First-principles data

crystal  symmetry  functional  result
SrZrN2  R-3m  r²SCAN  strontium electric field gradient (V_zz) -11.0 ×10²¹ V/m²; electric field gradient asymmetry η at the strontium nucleus 0.00; size of the Sr NMR quadrupolar coupling C_Q 81.0 MHz; highest nuclear quadrupole resonance frequency of strontium 13.5 MHz; zirconium electric field gradient (V_zz) 3.83 ×10²¹ V/m²; electric field gradient asymmetry η at the zirconium nucleus 0.00
La6CoRhIn2  No. 2  r²SCAN  indium electric field gradient (V_zz) -2.49 ×10²¹ V/m²; electric field gradient asymmetry η at the indium nucleus 0.40; size of the In NMR quadrupolar coupling C_Q 46.6 MHz; highest nuclear quadrupole resonance frequency of indium 7.66 MHz
RbMn(NO2)3  No. 146  r2SCAN+U  rubidium electric field gradient (V_zz) -0.42 ×10²¹ V/m²; electric field gradient asymmetry η at the rubidium nucleus 0.00; size of the Rb NMR quadrupolar coupling C_Q 1.37 MHz; highest nuclear quadrupole resonance frequency of rubidium 0.685 MHz; manganese electric field gradient (V_zz) -1.95 ×10²¹ V/m²; electric field gradient asymmetry η at the manganese nucleus 0.00
dolomite-type BaSn(BO3)2  -  r²SCAN  boron electric field gradient (V_zz) 2.74 ×10²¹ V/m²; electric field gradient asymmetry η at the boron nucleus 0.00; size of the B NMR quadrupolar coupling C_Q 2.69 MHz; highest nuclear quadrupole resonance frequency of boron 1.35 MHz; oxygen electric field gradient (V_zz) 7.90 ×10²¹ V/m²; electric field gradient asymmetry η at the oxygen nucleus 0.96
Y5SnGe2  No. 140  r²SCAN  tin electric field gradient (V_zz) -0.91 ×10²¹ V/m²; electric field gradient asymmetry η at the tin nucleus 0.00; germanium electric field gradient (V_zz) -3.34 ×10²¹ V/m²; electric field gradient asymmetry η at the germanium nucleus 0.82; size of the Ge NMR quadrupolar coupling C_Q 15.8 MHz; highest nuclear quadrupole resonance frequency of germanium 2.49 MHz
Cs6PaO6  R-3  r2SCAN+rVV10  cesium electric field gradient (V_zz) -18.0 ×10²¹ V/m²; electric field gradient asymmetry η at the cesium nucleus 0.71; size of the Cs NMR quadrupolar coupling C_Q 1.49 MHz; highest nuclear quadrupole resonance frequency of cesium 0.302 MHz; oxygen electric field gradient (V_zz) 3.13 ×10²¹ V/m²; electric field gradient asymmetry η at the oxygen nucleus 0.18
NaAl(CN2)2  Pbcn  r²SCAN  sodium electric field gradient (V_zz) 1.05 ×10²¹ V/m²; electric field gradient asymmetry η at the sodium nucleus 0.48; size of the Na NMR quadrupolar coupling C_Q 2.64 MHz; highest nuclear quadrupole resonance frequency of sodium 1.37 MHz; aluminum electric field gradient (V_zz) 0.32 ×10²¹ V/m²; electric field gradient asymmetry η at the aluminum nucleus 0.47
RbYMgBr6  No. 163  r2SCAN+rVV10  magnesium electric field gradient (V_zz) -0.134 ×10²¹ V/m²; electric field gradient asymmetry η at the magnesium nucleus 0.00; size of the Mg NMR quadrupolar coupling C_Q 0.644 MHz; highest nuclear quadrupole resonance frequency of magnesium 0.193 MHz; bromine electric field gradient (V_zz) -9.84 ×10²¹ V/m²; electric field gradient asymmetry η at the bromine nucleus 0.34
Bi2NiTeO8  No. 65  r2SCAN+U  bismuth electric field gradient (V_zz) -13.1 ×10²¹ V/m²; electric field gradient asymmetry η at the bismuth nucleus 0.41; size of the Bi NMR quadrupolar coupling C_Q 134 MHz; highest nuclear quadrupole resonance frequency of bismuth 22.0 MHz; nickel electric field gradient (V_zz) -10.1 ×10²¹ V/m²; electric field gradient asymmetry η at the nickel nucleus 0.23
K2PbSi4O10  No. 2  r²SCAN  lead electric field gradient (V_zz) -20.9 ×10²¹ V/m²; electric field gradient asymmetry η at the lead nucleus 0.68
BaMgBe2(BO3)2F2  No. 165  r²SCAN  barium electric field gradient (V_zz) 8.04 ×10²¹ V/m²; electric field gradient asymmetry η at the barium nucleus 0.00; size of the Ba NMR quadrupolar coupling C_Q 45.9 MHz; highest nuclear quadrupole resonance frequency of barium 23.0 MHz; magnesium electric field gradient (V_zz) -0.85 ×10²¹ V/m²; electric field gradient asymmetry η at the magnesium nucleus 0.00
NbV2Ru3  No. 51  r²SCAN  niobium electric field gradient (V_zz) 2.12 ×10²¹ V/m²; electric field gradient asymmetry η at the niobium nucleus 0.68; size of the Nb NMR quadrupolar coupling C_Q 16.4 MHz; highest nuclear quadrupole resonance frequency of niobium 2.63 MHz; vanadium electric field gradient (V_zz) -1.00 ×10²¹ V/m²; electric field gradient asymmetry η at the vanadium nucleus 0.81
CoAl12  No. 204  r²SCAN  cobalt electric field gradient (V_zz) 0.00 ×10²¹ V/m²; aluminum electric field gradient (V_zz) 0.70 ×10²¹ V/m²; electric field gradient asymmetry η at the aluminum nucleus 0.16; size of the Al NMR quadrupolar coupling C_Q 2.49 MHz; highest nuclear quadrupole resonance frequency of aluminum 0.742 MHz
Y2Sc3Sn4  No. 14  r²SCAN  yttrium electric field gradient (V_zz) 2.36 ×10²¹ V/m²; electric field gradient asymmetry η at the yttrium nucleus 0.74
CaFe4(PO4)4  No. 2  r2SCAN+U  calcium electric field gradient (V_zz) 5.38 ×10²¹ V/m²; electric field gradient asymmetry η at the calcium nucleus 0.47; size of the Ca NMR quadrupolar coupling C_Q 5.31 MHz; highest nuclear quadrupole resonance frequency of calcium 1.11 MHz
Na2YScTe4  No. 10  r2SCAN+rVV10  yttrium electric field gradient (V_zz) -0.50 ×10²¹ V/m²; electric field gradient asymmetry η at the yttrium nucleus 0.28; scandium electric field gradient (V_zz) -0.35 ×10²¹ V/m²; electric field gradient asymmetry η at the scandium nucleus 0.63; size of the Sc NMR quadrupolar coupling C_Q 1.87 MHz; highest nuclear quadrupole resonance frequency of scandium 0.385 MHz
V2NiGa  No. 71  r²SCAN  vanadium electric field gradient (V_zz) -1.31 ×10²¹ V/m²; electric field gradient asymmetry η at the vanadium nucleus 0.22; size of the V NMR quadrupolar coupling C_Q 1.64 MHz; highest nuclear quadrupole resonance frequency of vanadium 0.351 MHz; nickel electric field gradient (V_zz) -3.71 ×10²¹ V/m²; electric field gradient asymmetry η at the nickel nucleus 0.81
Ca3GaAl3  No. 12  r²SCAN  gallium electric field gradient (V_zz) 2.64 ×10²¹ V/m²; electric field gradient asymmetry η at the gallium nucleus 0.00; size of the Ga NMR quadrupolar coupling C_Q 10.9 MHz; highest nuclear quadrupole resonance frequency of gallium 5.46 MHz
NaVWO6  No. 8  r²SCAN  sodium electric field gradient (V_zz) 0.76 ×10²¹ V/m²; electric field gradient asymmetry η at the sodium nucleus 0.93; size of the Na NMR quadrupolar coupling C_Q 1.91 MHz; highest nuclear quadrupole resonance frequency of sodium 1.08 MHz; vanadium electric field gradient (V_zz) -4.12 ×10²¹ V/m²; electric field gradient asymmetry η at the vanadium nucleus 0.35
CsRb2InCl6  No. 14  r2SCAN+rVV10  cesium electric field gradient (V_zz) 5.51 ×10²¹ V/m²; electric field gradient asymmetry η at the cesium nucleus 0.95; size of the Cs NMR quadrupolar coupling C_Q 0.457 MHz; highest nuclear quadrupole resonance frequency of cesium 0.088 MHz; rubidium electric field gradient (V_zz) 3.09 ×10²¹ V/m²; electric field gradient asymmetry η at the rubidium nucleus 0.49
Sr2InRhO5  No. 36  r²SCAN  indium electric field gradient (V_zz) -11.0 ×10²¹ V/m²; electric field gradient asymmetry η at the indium nucleus 0.45; size of the In NMR quadrupolar coupling C_Q 206 MHz; highest nuclear quadrupole resonance frequency of indium 33.8 MHz; rhodium electric field gradient (V_zz) -5.00 ×10²¹ V/m²; electric field gradient asymmetry η at the rhodium nucleus 0.58
NbNiIrGa  No. 119  r²SCAN  niobium electric field gradient (V_zz) 1.92 ×10²¹ V/m²; electric field gradient asymmetry η at the niobium nucleus 0.00; size of the Nb NMR quadrupolar coupling C_Q 14.8 MHz; highest nuclear quadrupole resonance frequency of niobium 2.47 MHz; nickel electric field gradient (V_zz) -4.95 ×10²¹ V/m²; electric field gradient asymmetry η at the nickel nucleus 0.00
ordered In0.5Al0.5Se  No. 15  r2SCAN+rVV10  indium electric field gradient (V_zz) 4.42 ×10²¹ V/m²; electric field gradient asymmetry η at the indium nucleus 0.40; size of the In NMR quadrupolar coupling C_Q 82.5 MHz; highest nuclear quadrupole resonance frequency of indium 13.6 MHz; aluminum electric field gradient (V_zz) -0.55 ×10²¹ V/m²; electric field gradient asymmetry η at the aluminum nucleus 0.12
MgIr2Al  No. 123  r²SCAN  magnesium electric field gradient (V_zz) -0.23 ×10²¹ V/m²; electric field gradient asymmetry η at the magnesium nucleus 0.00; size of the Mg NMR quadrupolar coupling C_Q 1.10 MHz; highest nuclear quadrupole resonance frequency of magnesium 0.329 MHz; aluminum electric field gradient (V_zz) 0.64 ×10²¹ V/m²; electric field gradient asymmetry η at the aluminum nucleus 0.00
C4H13Na5O16P2  No. 15  r2SCAN+rVV10  phosphorus electric field gradient (V_zz) 4.99 ×10²¹ V/m²; electric field gradient asymmetry η at the phosphorus nucleus 0.81
BaScNi4P4  No. 123  r²SCAN  barium electric field gradient (V_zz) -8.30 ×10²¹ V/m²; electric field gradient asymmetry η at the barium nucleus 0.00; size of the Ba NMR quadrupolar coupling C_Q 47.3 MHz; highest nuclear quadrupole resonance frequency of barium 23.7 MHz; scandium electric field gradient (V_zz) -0.89 ×10²¹ V/m²; electric field gradient asymmetry η at the scandium nucleus 0.00
SrCaNi8Sn4  No. 97  r²SCAN  strontium electric field gradient (V_zz) 10.9 ×10²¹ V/m²; electric field gradient asymmetry η at the strontium nucleus 0.00; size of the Sr NMR quadrupolar coupling C_Q 80.3 MHz; highest nuclear quadrupole resonance frequency of strontium 13.4 MHz; calcium electric field gradient (V_zz) 4.93 ×10²¹ V/m²; electric field gradient asymmetry η at the calcium nucleus 0.00
MgPtAg2  No. 123  r²SCAN  magnesium electric field gradient (V_zz) 1.19 ×10²¹ V/m²; electric field gradient asymmetry η at the magnesium nucleus 0.00; size of the Mg NMR quadrupolar coupling C_Q 5.73 MHz; highest nuclear quadrupole resonance frequency of magnesium 1.72 MHz; silver electric field gradient (V_zz) 8.28 ×10²¹ V/m²; electric field gradient asymmetry η at the silver nucleus 0.56
(H3O)C2O2Cl2F·5H2O  P-1  r2SCAN+rVV10  fluorine electric field gradient (V_zz) 28.7 ×10²¹ V/m²; electric field gradient asymmetry η at the fluorine nucleus 0.05
ordered La2Se0.5S2.5  No. 71  r2SCAN+rVV10  selenium electric field gradient (V_zz) -3.35 ×10²¹ V/m²; electric field gradient asymmetry η at the selenium nucleus 0.64
Zr5Fe6Al  No. 71  r²SCAN  aluminum electric field gradient (V_zz) 0.44 ×10²¹ V/m²; electric field gradient asymmetry η at the aluminum nucleus 0.88; size of the Al NMR quadrupolar coupling C_Q 1.54 MHz; highest nuclear quadrupole resonance frequency of aluminum 0.417 MHz
ordered LaGe1.5Si0.5  No. 44  r²SCAN  silicon electric field gradient (V_zz) -3.40 ×10²¹ V/m²; electric field gradient asymmetry η at the silicon nucleus 0.17